First-principles data

crystal & theory & remark & W_sep referenced to bulk-cut surfaces after relaxation [J/m^2] & bulk cleavage energy on the grain boundary planes [J/m^2] \\
\hline
Σ83 (735)[11-2] symmetric tilt grain boundary in bcc Mo & DFT (r2SCAN) & not checked against measurements & 4.45 & 6.55 \\